Simulation summary

When a defect pair of Y substituting for Al and a vacancy on the N sublattice in wurtzite AlN (space group P6_3mc, hexagonal) (charge -1, spin 1, about Cs symmetry, nucleus: Al with 3 N at 1.90 to 1.95 Å, 2.85 Å from the atom with the most spin) is calculated with DD-PBE0 on HSE06 geometries (remark: the ground state is unsure), the e²qQ/h of ²⁷Al is 5.21 MHz and the integrated spin magnetization in the atom's Voronoi volume is 0.280 electrons.